First-principles data

With DFT (r2SCAN), we obtain for an In atom (with a share of the trapped electrons; neighbours O at 2.10, 2.17, 2.20 and 2.34 Å; nearest metal In at 2.80 Å; 3.9 Å from the defect) at interstitial H (charge -1; as a hydroxyl; nearest metals Zn at 2.5 Å, In at 2.7 Å, Ga at 2.9 Å, In at 3.0 Å and In at 3.0 Å) in melt-quenched amorphous InGaZnO$_4$ (quench rate 270 K/ps) (remark: such values missed their lab check, which had only other elements; a learned potential made the glass; it may ionize in a larger cell; metals trap two of the electrons, and in HSE06 such forms are almost never as stable as charge +1) a ¹¹⁵In nuclear quadrupole coupling constant (C_Q) of 319 MHz and an EFG asymmetry parameter η of 0.78.